DFT results

When PdBi₂ [Pnnm] is calculated with DFT-PBE, the DOS within ~0.4 eV of E_F is 0.481 states/eV per atom.
When HfTiN₂ [P4/mmm] (+4.5% shear deformation between [110] and [001]) is calculated with DFT-PBEsol, the DOS within ~0.4 eV of E_F is 0.372 states/eV per atom.
We ran PBE+D3(BJ) on TaMo₃S₈ [Pmm2] (uniaxial ε_[001] = -2.4%, ε_⊥ = 0) and found that its DOS within ~0.4 eV of E_F is 0.236 states/eV per atom, its energy difference ΔE with respect to the unstrained lattice is 7.780 meV/atom and its uniaxial stress (tension positive) is -5.786 GPa.
We ran DFT-PBEsol on Nb₂AsP [Cm] (uniaxial ε_[100] = -4.5%, ε_⊥ = 0) and found that its DOS within ~0.4 eV of E_F is 0.240 states/eV per atom, its energy difference ΔE with respect to the unstrained lattice is 30.16 meV/atom and its uniaxial stress (tension positive) is -13.60 GPa.
We ran DFT-PBEsol on ZrTiMo₂Si₈ [Pm] and found that its DOS within ~0.4 eV of E_F is 0.420 states/eV per atom.
We ran MS2 on TaNbC₂ [P1̄] and found that its DOS within ~0.4 eV of E_F is 0.328 states/eV per atom.
We ran PBE+D3(BJ) on TaNb3S7Te [Cm] and found that its DOS within ~0.4 eV of E_F is 0.655 states/eV per atom.
We ran DFT-PBEsol on LuMnHg₂ [P4/mmm] (+2% equibiaxial strain in (100)) and found that its DOS within ~0.4 eV of E_F is 0.691 states/eV per atom, its highest spin magnetic moment among all atomic sites is 3.792 μ_B, its energy difference ΔE with respect to the unstrained lattice is 4.645 meV/atom and its average in-plane stress (σ_xx + σ_yy)/2 (tensile > 0) is 1.634 GPa.
We ran AM05 on MoRuPt₄Si₆ [Pm] (+2.25% shear deformation between [010] and [001]) and found that its DOS within ~0.4 eV of E_F is 0.290 states/eV per atom, its energy difference ΔE with respect to the unstrained lattice is 2.917 meV/atom and its shear stress component is 2.877 GPa.
We ran TPSS on Cd₃SnTe₄ [I4/mmm] and found that its DOS within ~0.4 eV of E_F is 0.227 states/eV per atom.
We ran TPSS on CrMoN₂ [P3m1] (uniaxial ε_[11̄00] = -3%, ε_⊥ = 0) and found that its DOS within ~0.4 eV of E_F is 0.519 states/eV per atom, its energy difference ΔE with respect to the unstrained lattice is 15.27 meV/atom and its uniaxial stress (tension positive) is -18.22 GPa.
We ran SCAN on NbMo₃N₄ [P6̄m2] (P6̄m2 configuration, 12% heteroatomic pairs) and found that its DOS within ~0.4 eV of E_F is 0.440 states/eV per atom.
We ran WC on La₂PtIn₅Ga₅ [I4̄m2] and found that its DOS within ~0.4 eV of E_F is 0.364 states/eV per atom.
When Nb₃W₃C₂N₄ [Cm] (+0.75% equibiaxial strain in (001)) is calculated with optB88-vdW, the DOS within ~0.4 eV of E_F is 0.178 states/eV per atom.
We ran LAK on CoS₂ [Pa3̄] and found that its DOS within ~0.4 eV of E_F is 0.324 states/eV per atom, its spin polarisation of the electronic states near the Fermi level is 99.99 % and its highest spin magnetic moment among all atomic sites is 1.104 μ_B. Experiment gives CoS2 (Pa-3) an ordered moment of 0.9 μB (pyrite type, for Co, neutron diffraction and NMR).
We ran DFT-PBEsol on HfZrTi₂Ge₄Si₄ [C2] (uniaxial ε_[100] = +2.4%, ε_⊥ = 0) and found that its DOS within ~0.4 eV of E_F is 0.368 states/eV per atom, its energy difference ΔE with respect to the unstrained lattice is 9.130 meV/atom and its uniaxial stress (tension positive) is 8.031 GPa.
When Mo₃ReS₈ [P6̄m2] is calculated with DFT-r2SCAN, the DOS within ~0.4 eV of E_F is 0.209 states/eV per atom, the spin polarisation of the electronic states near the Fermi level is 41.95 % and the highest spin magnetic moment among all atomic sites is 0.531 μ_B.
When K₂Sr₈Si₃S₅ [Fmm2] (under 1 GPa) is calculated with PBE+SOC (remark: doubtful: the average over energy may be far from the value at the Fermi level itself, and can even change the other way), the DOS within ~0.4 eV of E_F is 0.468 states/eV per atom.
We ran DFT-r2SCAN on Zr₃TiZn₈ [R3m] (uniaxial ε_[0001] = +2.25%, ε_⊥ = 0) and found that its DOS within ~0.4 eV of E_F is 0.976 states/eV per atom, its energy difference ΔE with respect to the unstrained lattice is 4.378 meV/atom and its uniaxial stress (tension positive) is 4.098 GPa.
We ran PBE+D3(BJ) on Ga₂AlB₃As₆ [P3m1] and found that its DOS within ~0.4 eV of E_F is 0.401 states/eV per atom.
When NbMo₂PtS₈ [P6̄m2] is calculated with rVV10, the DOS within ~0.4 eV of E_F is 0.422 states/eV per atom.
When Ta₂Mo₂S₇Se [P3m1] (under biaxial strain of +1.5% in the (0001) plane, other dimensions fixed) is calculated with PBE+D3(BJ) (remark: doubtful), the DOS within ~0.4 eV of E_F is 0.329 states/eV per atom.
When Ta₂NbN₃ [P3] (uniaxial ε_[112̄0] = -2.4%, ε_⊥ = 0) is calculated with RPBE (remark: doubtful: the average over energy may be far from the value at the Fermi level itself, and can even change the other way), the DOS within ~0.4 eV of E_F is 0.121 states/eV per atom.
We ran DFT-r2SCAN on HFeSe₂ [P1̄] and found that its DOS within ~0.4 eV of E_F is 0.397 states/eV per atom and its highest spin magnetic moment among all atomic sites is 1.495 μ_B.
When PbRuSe₄ [Cmmm] is calculated with DFT-r2SCAN, the DOS within ~0.4 eV of E_F is 0.905 states/eV per atom and the highest spin magnetic moment among all atomic sites is 1.159 μ_B.
When Fe₃Mn₆GeSi₂ [P3̄m1] is calculated with DFT-PBEsol, the DOS within ~0.4 eV of E_F is 0.993 states/eV per atom, the spin polarisation of the electronic states near the Fermi level is 12.25 % and the highest spin magnetic moment among all atomic sites is 2.056 μ_B.
When HfTi2MoSi8 [Pm] is calculated with WC, the DOS within ~0.4 eV of E_F is 0.436 states/eV per atom.
When Sr₃TiMoO₇ [I4mm] (+3% equibiaxial strain in (100)) is calculated with DFT-PBE, the DOS within ~0.4 eV of E_F is 0.236 states/eV per atom, the energy difference ΔE with respect to the unstrained lattice is 20.36 meV/atom and the average in-plane stress (σ_xx + σ_yy)/2 (tensile > 0) is 7.865 GPa.
We ran r2SCAN+rVV10 on RhCo3 [P-6m2] (at 20 GPa) and found that its DOS within ~0.4 eV of E_F is 0.853 states/eV per atom and its highest spin magnetic moment among all atomic sites is 1.799 μ_B.
We ran DFT (LDA) on GaB₇N₄As₄ [Pmm2] (in the GaB₇N₄P₄ lattice) and found that its DOS within ~0.4 eV of E_F is 0.038 states/eV per atom.
When PdNi₅Al₆ [C2/m] is calculated with DFT-PBEsol, the DOS within ~0.4 eV of E_F is 0.407 states/eV per atom.
When Zr₃Mn₃Bi₂ [R32] (spin polarization neglected) is calculated with DFT-r2SCAN, the DOS within ~0.4 eV of E_F is 1.010 states/eV per atom.